Calculated properties

| compound | space group | theory | remark | result |
|---|---|---|---|---|
| Zn$_7$SeTe$_6$ | R3m, #160 | Stillinger-Weber (force field) | - | shear modulus (VRH average) 22.70 GPa; Hill-averaged Young's modulus 60.15 GPa; C$_{11}$ 88.93 GPa; C$_{12}$ 43.03 GPa; C$_{13}$ 39.85 GPa; C$_{33}$ 93.09 GPa |
| BaY$_3$Pd | Pm-3m, #221 | PET-OMat-S (machine-learned potential) | - | shear modulus (VRH average) 18.93 GPa; Hill-averaged Young's modulus 49.19 GPa; C$_{11}$ 71.73 GPa; C$_{12}$ 25.34 GPa; C$_{44}$ 16.52 GPa; Poisson's ratio ν$_H$ in the Hill approximation 0.299 |
| ScGa$_2$N$_3$ | Imm2, #44 | GGA-PBEsol | - | shear modulus (VRH average) 62.74 GPa; Hill-averaged Young's modulus 167.5 GPa; Poisson's ratio ν$_H$ in the Hill approximation 0.335; longitudinal sound speed in the polycrystalline material 7.045 km s⁻¹; isotropic aggregate V$_S$ 3.509 km s⁻¹ |
| sodium silver copper telluride (Na2AgCuTe2) | P-6m2 | PET-MAD-S 1.6+D3(BJ) (machine-learned potential) | - | shear modulus (VRH average) 17.26 GPa; Hill-averaged Young's modulus 44.50 GPa; C$_{11}$ 95.87 GPa; C$_{12}$ 50.78 GPa; C$_{13}$ 11.94 GPa; C$_{33}$ 34.93 GPa |
| CsZnInBr$_5$Cl | P1, #1 | PET-OMAD-S (machine-learned potential) | - | shear modulus (VRH average) 5.79 GPa; Hill-averaged Young's modulus 15.44 GPa; highest Γ-point phonon frequency of the simulation cell 237.8 cm⁻¹; ΔH$_{mix}$ relative to CsZnInCl$_6$ (P312) and CsZnInBr$_6$ (P312) -0.253 meV/atom; Poisson's ratio ν$_H$ in the Hill approximation 0.333; longitudinal sound speed in the polycrystalline material 2.430 km s⁻¹ |
| Ta$_2$Mn | I4/mcm, #140 | HISS | doubtful | shear modulus (VRH average) 80.95 GPa; Hill-averaged Young's modulus 208.1 GPa; C$_{11}$ 254.1 GPa; C$_{12}$ 127.2 GPa; C$_{13}$ 91.55 GPa; C$_{33}$ 325.9 GPa |
| ZrOSe | P4/nmm, #129 | GGA-PBEsol | - | shear modulus (VRH average) 86.06 GPa; Hill-averaged Young's modulus 219.0 GPa; C$_{11}$ 260.7 GPa; C$_{12}$ 136.7 GPa; C$_{13}$ 104.1 GPa |
| Hf2RhAu | P4/mmm | PET-OMAD-S (machine-learned potential) | doubtful: it relaxed to a cell whose proportions differ from the given one's by over 8% | shear modulus (VRH average) 32.51 GPa; Hill-averaged Young's modulus 91.05 GPa; C$_{11}$ 168.9 GPa; C$_{12}$ 126.9 GPa; C$_{13}$ 154.3 GPa; C$_{33}$ 209.8 GPa |
| CaLaZnNbO6 | P1 | GGA-PBEsol | - | shear modulus (VRH average) 52.89 GPa; Hill-averaged Young's modulus 142.2 GPa; Poisson's ratio ν$_H$ in the Hill approximation 0.345; longitudinal sound speed in the polycrystalline material 6.170 km s⁻¹; isotropic aggregate V$_S$ 3.005 km s⁻¹ |
| BeCaSnSiP$_4$ | I-4, #82 | PET-MAD-S 1.6 (machine-learned potential) | - | shear modulus (VRH average) 13.63 GPa; Hill-averaged Young's modulus 38.23 GPa; C$_{11}$ 79.80 GPa; C$_{12}$ 53.75 GPa; C$_{13}$ 56.95 GPa; C$_{33}$ 93.12 GPa |
| BaNa2Mg | Fm-3m | PET-OMat-S (machine-learned potential) | - | shear modulus (VRH average) 3.15 GPa; Hill-averaged Young's modulus 8.79 GPa; C$_{11}$ 15.34 GPa; C$_{12}$ 13.09 GPa; C$_{44}$ 6.09 GPa; Poisson's ratio ν$_H$ in the Hill approximation 0.394 |
| PtAlGe | F-43m, #216 | PET-OMAD-S (machine-learned potential) | - | shear modulus (VRH average) 22.94 GPa; Hill-averaged Young's modulus 64.83 GPa; C$_{11}$ 143.5 GPa; C$_{12}$ 113.9 GPa; C$_{44}$ 30.75 GPa; Poisson's ratio ν$_H$ in the Hill approximation 0.413 |
| SrCuSF | P4/nmm, #129 | PET-OMAD-S (machine-learned potential) | - | shear modulus (VRH average) 36.31 GPa; Hill-averaged Young's modulus 93.19 GPa; C$_{11}$ 135.7 GPa; C$_{12}$ 34.30 GPa; C$_{13}$ 51.30 GPa; C$_{33}$ 101.4 GPa |
| MgHg$_2$ZnTe$_4$ | R3m, #160 | GGA-PBEsol | - | shear modulus (VRH average) 14.43 GPa; Hill-averaged Young's modulus 38.79 GPa; C$_{11}$ 64.82 GPa; C$_{12}$ 31.60 GPa; C$_{13}$ 27.78 GPa; C$_{33}$ 69.70 GPa |
| TaNbC2 | R3m | SevenNet-0 (machine-learned potential) | - | shear modulus (VRH average) 122.2 GPa; Hill-averaged Young's modulus 320.6 GPa; C$_{11}$ 443.2 GPa; C$_{12}$ 181.8 GPa; C$_{13}$ 204.3 GPa; C$_{33}$ 501.4 GPa |
| Mo2RuAl | P4mm | PET-OMAD-S (machine-learned potential) | - | shear modulus (VRH average) 74.47 GPa; Hill-averaged Young's modulus 201.1 GPa; C$_{11}$ 321.9 GPa; C$_{12}$ 166.1 GPa; C$_{13}$ 181.6 GPa; C$_{33}$ 312.1 GPa |
| BeCuGaS$_3$ | Cm, #8 | GGA-PBEsol | - | shear modulus (VRH average) 44.95 GPa; Hill-averaged Young's modulus 115.7 GPa; Poisson's ratio ν$_H$ in the Hill approximation 0.287; longitudinal sound speed in the polycrystalline material 6.189 km s⁻¹; isotropic aggregate V$_S$ 3.383 km s⁻¹ |
| RbKPdBr$_3$Cl | Pm, #6 | GGA-PBEsol | - | shear modulus (VRH average) 6.93 GPa; Hill-averaged Young's modulus 17.44 GPa; highest Γ-point phonon frequency of the simulation cell 307.0 cm⁻¹; ΔH$_{mix}$ relative to RbKPdBr$_4$ (Pmmm) and RbKPdCl$_4$ (Pmmm) 0.933 meV/atom; Poisson's ratio ν$_H$ in the Hill approximation 0.259; longitudinal sound speed in the polycrystalline material 2.436 km s⁻¹ |
| Ni$_2$Ir | P-6m2, #187 | PET-OMat-S (machine-learned potential) | - | shear modulus (VRH average) 89.83 GPa; Hill-averaged Young's modulus 238.9 GPa; C$_{11}$ 391.7 GPa; C$_{12}$ 180.2 GPa; C$_{13}$ 151.4 GPa; C$_{33}$ 358.8 GPa |
| CaAgBiO$_4$ | I-4, #82 | MACE-MPA-0 (machine-learned potential) | doubtful: the cell is unstable against strain in DFT | shear modulus (VRH average) 6.14 GPa; Hill-averaged Young's modulus 17.30 GPa; C$_{11}$ 34.32 GPa; C$_{12}$ 27.84 GPa; C$_{13}$ 30.09 GPa; C$_{33}$ 41.73 GPa |
| Cd3Zn2SSe4 | R3m | Stillinger-Weber (force field) | - | shear modulus (VRH average) 31.88 GPa; Hill-averaged Young's modulus 81.33 GPa; C$_{11}$ 113.7 GPa; C$_{12}$ 41.09 GPa; C$_{13}$ 33.88 GPa; C$_{33}$ 100.5 GPa |
| Rb$_3$ScAl$_2$Sb$_3$H$_3$ | R3, #146 | PET-OMat-S (machine-learned potential) | - | shear modulus (VRH average) 9.63 GPa; Hill-averaged Young's modulus 25.13 GPa; highest Γ-point phonon frequency of the simulation cell 1543 cm⁻¹; ΔH$_{mix}$ relative to RbScSbH (P3m1) and RbAlSbH (P3m1) 16.58 meV/atom; Poisson's ratio ν$_H$ in the Hill approximation 0.305; longitudinal sound speed in the polycrystalline material 3.170 km s⁻¹ |
| Cs$_5$RbAu$_4$I$_2$ | C2/m, #12 | GGA-PBEsol | - | shear modulus (VRH average) 4.44 GPa; Hill-averaged Young's modulus 11.58 GPa; highest Γ-point phonon frequency of the simulation cell 91.03 cm⁻¹; ΔH$_{mix}$ relative to Cs$_3$Au$_2$I (Immm) and Rb$_3$Au$_2$I (Immm) -0.413 meV/atom; Poisson's ratio ν$_H$ in the Hill approximation 0.304; longitudinal sound speed in the polycrystalline material 1.744 km s⁻¹ |
| Ba$_3$In$_2$O$_5$Se | P4/mmm, #123 | SevenNet-0 (machine-learned potential) | - | shear modulus (VRH average) 24.38 GPa; Hill-averaged Young's modulus 65.12 GPa; C$_{11}$ 116.7 GPa; C$_{12}$ 87.43 GPa; C$_{13}$ 38.22 GPa; C$_{33}$ 74.54 GPa |